Computed values

B2GP-PLYP-D3(BJ)//ωB97X-D3(BJ) gives the gas-phase dissociative ionization e⁻ + Si(allyl)H3 → Si(allyl)H2⁺ + H + 2 e⁻ (remark: not checked against measurements) a thermochemical threshold at 0 K of 10.32 eV.